Calculated properties

hydroxylated monoclinic ZrO2(-111), with 2.3 terminal OH, 2.3 bridging OH and 2.3 H2O per nm², band of the O-H stretch of OH bonded to Zr (3 modes per cell), 1.3 nm² cell; r²SCAN+rVV10; average length of the bonds undergoing the stretching vibration: 0.963 Å; Cartesian IFC between the bonded atoms in the bond direction: 49.2 eV/Å²
amorphous InGaZnO_x (In/Ga/Zn molar ratio 1/2/1), Zn atom (neighbours O at 1.91, 1.94 and 2.18 Å; H at 1.61 Å; nearest metal Ga at 3.14 Å; 1.61 Å from the defect) at interstitial H (charge -1; as H on metal; nearest metals Zn at 1.6 Å, In at 1.9 Å, Ga at 2.8 Å, In at 2.9 Å and In at 2.9 Å); HSE06 ΔSCF on r²SCAN geometries (remark: not checked against measurements; a learned potential made the glass; usually not the lowest form at this charge; without the cell's charged background, about 0.2 eV higher per unit of positive charge); Zn 2p XPS binding energy shift vs. the mean over Zn atoms in the defect-free film: -0.12 eV
a-InGaZnO<sub>4</sub> (cooling rate 270 K/ps), In atom (bonded to 6 O; 3.04 Å from the defect) at interstitial H (charge -1; as H on metal; nearest metals Ga at 1.6 Å, Zn at 3.0 Å, In at 3.0 Å, Zn at 3.1 Å and Ga at 3.2 Å); LAK on r²SCAN geometries (remark: such values missed their lab check, which had only other elements; a learned potential made the glass; usually not the lowest form at this charge; includes a lasting rearrangement of the glass); ¹¹⁵In NQCC (C_Q): 156 MHz
adsorbed HBr on the hydroxylated (-111) surface of monoclinic HfO<sub>2</sub>, with 2.3 terminal and 2.3 bridging OH groups per nm², coverage 0.76 per nm², intact; r²SCAN+rVV10 (remark: at best metastable, as a reacted form is lower in r2SCAN+rVV10); energy cost of deforming the surface to its adsorbed geometry: 0.18 eV; deformation energy of the adsorbate: 0.08 eV; E<sub>int</sub> between the deformed adsorbate and surface: -0.88 eV; nonlocal dispersion contribution to the adsorption energy: -0.20 eV; change in vibrational zero-point energy (ZPE) due to adsorption: 0.05 eV; harmonic wavenumber of the highest-frequency adsorbate mode: 1710 cm-1
bare (111)-oriented rhodium surface, C atom (in CH3Ga; bonded to 3 H and Ga) of reacted GaMe3 (split into CH3Ga (on Rh) and 2 × CH3 (on Rh)), coverage 1.01 per nm²; r²SCAN ΔSCF on r²SCAN+rVV10 geometries (remark: its lab check passed, but had no case like this; other products may be lower); C 1s BE (vs. E<sub>F</sub>, one-point calibration to experiment): 283.76 eV
rutile phase of TiO<sub>2</sub>, (111) film at -1% biaxial strain, space group C2/m, the ideal rutile cell's axes a ≤ b; PBEsol on r²SCAN+rVV10 geometries (remark: not checked against measurements); mean Born dynamical charge of titanium in the a direction: 6.36 e; mean Ti BEC along b: 6.36 e; avg. Ti Born effective charge (BEC, cc component): 7.60 e; mean Born dynamical charge of oxygen in the a direction: -3.18 e; mean O BEC along b: -3.18 e; avg. O Born effective charge (BEC, cc component): -3.80 e
amorphous Ga2O3, O atom (bonded to 3 Ga at 1.86 to 2.05 Å), defect-free, quenched sample 3; LAK on r²SCAN geometries (remark: such values missed their lab check; a learned potential made the glass); ¹⁷O quadrupole coupling constant (C_Q): 6.19 MHz
pre-reaction complex in the gas-phase reaction of MoCl<sub>5</sub> with SiH(OSiH<sub>3</sub>)<sub>3</sub> to give Mo(Si(OSiH<sub>3</sub>)<sub>3</sub>)Cl<sub>4</sub> and HCl, doublet; second reactant: a molecular model of a hydride; surface modeled: silica; r²SCAN-D4//ωB97X-D3(BJ) (remark: not checked against measurements); H(298 K) − ΣH(free reactants, 298 K): -36.2 kJ/mol
gas-phase ion-pair formation e⁻ + W(CO)(PH3) → W(PH3)⁻ (rearranged) + CO⁺ + e⁻; PBE0-D3(BJ)//ωB97X-D3(BJ) (remark: not checked against measurements); E<sub>th</sub> (thermochemical, 0 K): 13.95 eV
reaction PCl<sub>2</sub>(NCO)(g) + e⁻ → PCl<sub>2</sub>(g) + NCO⁺(g) + 2e⁻; ωB97M-V//ωB97X-D3(BJ) (remark: not checked against measurements); E<sub>th</sub> (thermochemical, 0 K): 15.26 eV
N,N'-dimethylacetamidine adsorbed on α-cristobalite SiO2(101) with 4.9 single silanols per nm², coverage 0.61 per nm², intact; HSE06-D3//r²SCAN+rVV10 (remark: the same calculation in r2SCAN+rVV10 missed its lab check; at best metastable, as a reacted form is lower in r2SCAN+rVV10); ΔE<sub>ads</sub> (negative means binding): -1.23 eV
near-interface Ga dangling bond backed by three N, SiO<sub>2</sub> on the polar faces of GaN, 0.7 Å into the GaN from interface 1, the Ga face, (0001), of GaN against SiO2, total charge 0, reaction: Ga• + H2O → Ga-OH + H; HSE06 + transition-state theory with a kT/h prefactor (remark: one path at one site in one model; the released atom ends up bonded, not free; an end point may not be fully relaxed; may include a change elsewhere in the stack; not checked against measurements); log₁₀ of the forward reaction rate (s⁻¹) including zero-point energy at 125 °C: -6.4; log₁₀ of the forward reaction rate (s⁻¹) including zero-point energy at 400 °C: 1.7